Computed values

compound; space group; system; method; result; lab value
Li1 Na1 O4 Y2; C2, monoclinic; -; r2SCAN; formation energy per atom -3.09 eV per atom; -
Br1 K3 O3 Sn2; P-3m1, trigonal; -; an optimally tuned hybrid (PBE-based); "tuned short-range exact-exchange mixing parameter 36.8 %; mean-square spread of the Wannier orbital chosen for optimal tuning 3.43 Å²"; -
Ca1 Cd1 Mg1 N2; P3m1, trigonal; -; r2SCAN; V/N 14.3 Å³ per atom; -
Os1 Ta2 Tc2 Zr1; P4mm, tetragonal; -; r2SCAN; net magnetization 0.00 μB per atom; -
PtB; P-3m1; -; r2SCAN; "density 14.73 g/cm3; energy above the convex hull of competing phases 9 meV atom⁻¹; energy of cohesion 6.14 eV per atom; DOS at E_F 0.08 per eV per atom"; PtB (hexagonal, P63/mmc): density = 17.25 g/cm³ (theoretical density)
F2 O3 Pb2 Se1; Cm, monoclinic; -; r2SCAN+rVV10; "density 7.45 g/cm3; energy above the convex hull of competing phases 38 meV atom⁻¹; energy of cohesion 4.06 eV per atom"; -
Ni1 Te5 Ti1; Cmcm, orthorhombic; treated as non-magnetic; r2SCAN+rVV10; formation energy per atom -0.41 eV per atom; -
ordered LiMg0.5Cd0.5; Fm-3m, cubic; -; r2SCAN; formation energy per atom -0.17 eV per atom; -
Cd2ZnTeO6; R3; -; r2SCAN; "density 6.92 g/cm3; energy above the convex hull of competing phases 26 meV atom⁻¹; energy of cohesion 3.64 eV per atom"; -
Br6 Cs2 Mg1 Sr1; P-3m1, trigonal; -; r2SCAN+rVV10; "ω_max(Γ) without LO-TO splitting 271 1/cm; wavenumber of the most intense Raman band 152 1/cm; Raman scattering efficiency of the strongest peak above 50 cm⁻¹ 72.3 10⁻⁹ per cm and steradian; Raman efficiency summed over all non-longitudinal modes above 50 cm⁻¹ 137.1 10⁻⁹ per cm and steradian; integrated intensity of the strongest Raman peak relative to the total above 50 cm⁻¹ (LO modes excluded) 53 %"; -
TiO2(H); -; -; r2SCAN+rVV10; "density 3.48 g/cm3; energy above the convex hull of competing phases 83 meV atom⁻¹; energy of cohesion 6.84 eV per atom"; "density = 3.46 g/cm³ (hollandite TiO2(H)); TiO2 (rutile, P42/mnm): cohesive energy = 6.63 eV per atom"
NaAuZn; P4/nmm; -; PBEsol; "minimum eigenvalue of the electron-phonon resistivity tensor ρ_e-ph at 300 K 13.79 μΩ-cm; resistivity anisotropy ρ_max/ρ_min 3.32; line resistivity at 8 nm linewidth and 300 K (square cross-section) 27.4 μΩ-cm"; -
Na2CdSiO4; Pmn21; -; HSE06; calculated direct gap E_g^dir 4.00 eV; -
H4 Mo1 Ti1; R-3m, rhombohedral; -; PBEsol; "line resistivity at 8 nm linewidth and 300 K (square cross-section) 26.0 μΩ-cm; ρ_ph(300 K) × density 130.4 μΩ cm g/cm³"; -
Al1 Ca2 Ga1 Si2; P3m1, trigonal; -; PBEsol with the coupling to phonons; linear specific heat coefficient 11.56 mJ/(mol K²); -
C1 N2 Pb3 S2; C2/m, monoclinic; -; r2SCAN+rVV10; formation energy per atom -0.30 eV per atom; -
F6 Hf1 Zn1; R-3, rhombohedral; -; HSE06, on the structure from r2SCAN, of the electrons alone, at long wavelengths; "HSE06 refractive index 1.454; birefringence Δn calculated with HSE06 0.008"; -
NaAg2Bi; P6/mmm; -; r2SCAN; formation energy per atom 0.05 eV per atom; -
Ba1 Ge2 Mg4; P4_2/mnm, tetragonal; -; r2SCAN; "density 3.72 g/cm3; energy above the convex hull of competing phases 51 meV atom⁻¹; energy of cohesion 2.76 eV per atom; DOS at E_F 0.36 per eV per atom"; -
B2 K1 O6 Sb1; R-3, rhombohedral; temperature: 300; r2SCAN; "four-phonon (4ph) share of scattering among the phonons responsible for heat transport at 300 K from the Peierls–Boltzmann equation in r2SCAN 9 %; cutoff MFP giving half of the total lattice thermal conductivity at 300 K by the BTE with the r2SCAN meta-GGA 42.0 nm"; -
Ru4 Sb1 Ti3; Im-3m, cubic; -; r2SCAN; formation energy per atom -0.65 eV per atom; -
Rb2I6BrCl; P1; -; r2SCAN+rVV10; net magnetization 0.00 μB per atom; -
Ba3HfSiSe7; P63; -; r2SCAN+rVV10; calculated E_gap 0.61 eV; -
Cs1 H2 Mg2 Sb1; P-3m1, trigonal; -; r2SCAN+rVV10; V/N 26.5 Å³ per atom; -